Computed values

| compound | system | functional | remark | result |
|---|---|---|---|---|
| Hf0.5Zr0.5O2:Ca (Pca2₁, 3.12% cation-site substitution, 1.56% of O sites vacant for charge balance) | (111) thin film, +2% epitaxial strain, one Zr16Hf15CaO63 SQS supercell, lowest unconstrained path found for ferroelectric switching of 32 f.u. | DFT-LDA | not checked against measurements | switching barrier Eb 20.4 meV per formula unit |
| hexagonal wurtzite Al0.75Sc0.25N with compensating cation and N vacancies at sublattice site fractions of 4.17% and 4.17% respectively | zero stress, one Al34Sc12N46 SQS supercell, best unconstrained minimum-energy path found for switching 48 f.u. | HSE06 on r2SCAN+rVV10 geometries | not checked against measurements | switching barrier Eb 51.7 meV per formula unit |
| polar orthorhombic (Pca21) Hf0.5Zr0.5O2 with Sb on 6.25% of the cation sites and compensating vacancies on 1.56% of the O sites | stress-free, one quasi-random Hf15Zr15Sb2O63 cell, uniform polarization reversal with the polar and spacer layers swapping roles | HSE06 on r2SCAN+rVV10 geometries | not checked against measurements; may be too low, as this method's own top may lie elsewhere; another path to the same state is lower | switching barrier Eb 43.8 meV per formula unit |
| polar orthorhombic (Pca21) ZrO2 with Ce on 6.25% of the cation sites | (001) film, -2% biaxial strain, Zr30Ce2O64 SQS cell, homogeneous polarization switching with polar and spacer layers interchanged | GGA-PBEsol | not checked against measurements | switching barrier Eb 29.9 meV per formula unit; energy difference between the reversed and initial states at fixed dopant positions 0.0 meV per formula unit; spontaneous polarisation along c, taken as half the switched charge 57.3 μC/cm2 |
| Ga/F co-substituted polar orthorhombic ZrO2, Ga at 12.5% of the cation sublattice and F at 6.25% of the anion sublattice | zero stress, single Zr28Ga4O60F4 SQS, homogeneous polarization switching via the tetragonal phase | HSE06 on r2SCAN+rVV10 geometries | not checked against measurements | switching barrier Eb 38.6 meV per formula unit |
| HfO2:Ba (Pca2₁, 3.12% cation-site substitution, 1.56% of O sites vacant for charge balance) | (001) thin film, +1% epitaxial strain, one Hf31BaO63 SQS supercell, lowest unconstrained path found for ferroelectric switching of 32 f.u. | HSE06 on r2SCAN+rVV10 geometries | not checked against measurements; the path passes a structure below both polar states | switching barrier Eb 36.2 meV per formula unit |
| polar orthorhombic (Pca21) Hf0.5Zr0.5O2 with Ti on 6.25% of the cation sites | (111) film at +2% biaxial strain, one quasi-random Hf15Zr15Ti2O64 cell, uniform polarization reversal through the tetragonal structure | r2SCAN+rVV10 | not checked against measurements | switching barrier Eb 44.4 meV per formula unit; energy difference between the reversed and initial states at fixed dopant positions 5.4 meV per formula unit; spontaneous polarisation along c, taken as half the switched charge 46.0 μC/cm2; out-of-plane Ps 26.2 μC/cm2 |
| ZrO2:Sc (Pca2₁, 6.25% cation-site substitution, 1.56% of O sites vacant for charge balance) | (001) film, -3% biaxial strain, Zr30Sc2O63 SQS cell, homogeneous polarization switching with polar and spacer layers interchanged | r2SCAN+rVV10 | not checked against measurements | switching barrier Eb 41.9 meV per formula unit; energy difference between the reversed and initial states at fixed dopant positions 20.0 meV per formula unit; spontaneous polarisation along c, taken as half the switched charge 58.2 μC/cm2 |
| polar orthorhombic (Pca21) Hf0.5Zr0.5O2 with Gd on 6.25% of the cation sites and compensating vacancies on 1.56% of the O sites | (111) film at -2% biaxial strain, one quasi-random Hf15Zr15Gd2O63 cell, uniform polarization reversal through the tetragonal structure | GGA-PBEsol | not checked against measurements | switching barrier Eb 44.5 meV per formula unit; energy difference between the reversed and initial states at fixed dopant positions 24.6 meV per formula unit; spontaneous polarisation along c, taken as half the switched charge 51.9 μC/cm2 |
| Mg-V co-doped wurtzite AlN with 4.17% Mg and 2.08% V on the cation sites | stress-free, single Al45Mg2VN48 special quasirandom structure, collective polarization reversal through the hexagonal-BN-like intermediate | GGA-PBEsol | not checked against measurements | switching barrier Eb 164.6 meV per formula unit; energy difference between the reversed and initial states at fixed dopant positions 0.8 meV per formula unit; spontaneous polarisation along c, taken as half the switched charge 132.3 μC/cm2 |
| Mg-Ta co-doped wurtzite AlN with 25% Mg and 12.5% Ta on the cation sites | (0001) layer under equibiaxial strain of -1%, one Al30Mg12Ta6N48 special quasi-random cell, domain-wall-free polarity inversion through the h-BN-like layered structure | GGA-PBEsol | not checked against measurements | switching barrier Eb 264.3 meV per formula unit; energy difference between the reversed and initial states at fixed dopant positions -0.4 meV per formula unit; spontaneous polarisation along c, taken as half the switched charge 126.7 μC/cm2 |
| Mg-substituted wurtzite ZnO (4.17% cation-site substitution) | stress-free, single Zn46Mg2O48 special quasirandom structure, collective polarization reversal through the hexagonal-BN-like intermediate | GGA-PBEsol | not checked against measurements | switching barrier Eb 113.8 meV per formula unit; energy difference between the reversed and initial states at fixed dopant positions 0.0 meV per formula unit |
| HfO2:Sr (Pca2₁, 3.12% cation-site substitution, 1.56% of O sites vacant for charge balance) | biaxially strained (+1%) (001) film, single Hf31SrO63 SQS, coherent polarization reversal, O-crossing path through Pbcm (cation planes traversed) | HSE06 on r2SCAN+rVV10 geometries | not checked against measurements | switching barrier Eb 195.7 meV per formula unit |
| polar o-phase of ZrO2 (space group Pca2_1) doped with Ta at 12.5% of cation sites and charge-balanced by vacancies on 3.12% of cation sites | zero stress, single Zr27Ta4O64 SQS, homogeneous polarization switching via the tetragonal phase | HSE06 on r2SCAN+rVV10 geometries | not checked against measurements | switching barrier Eb 35.5 meV per formula unit |
| orthorhombic Pca2_1 HfO2 with Y and Ge on 12.5% and 6.25% of the cation sites and compensating V_O on 3.12% of the O sites | mechanically free, single SQS configuration Hf26Y4Ge2O62, uniform polarization flip, spacer layers turn polar and polar layers turn into spacers | DFT-LDA | not checked against measurements | switching barrier Eb 35.8 meV per formula unit; energy difference between the reversed and initial states at fixed dopant positions 22.1 meV per formula unit; spontaneous polarisation along c, taken as half the switched charge 43.2 μC/cm2 |
| Hf0.5Zr0.5O2:Sr (Pca2₁, 3.12% cation-site substitution, 1.56% of O sites vacant for charge balance) | zero stress, one Zr16Hf15SrO63 SQS supercell, best unconstrained minimum-energy path found for switching 32 f.u. | DFT-LDA | not checked against measurements | switching barrier Eb 37.8 meV per formula unit |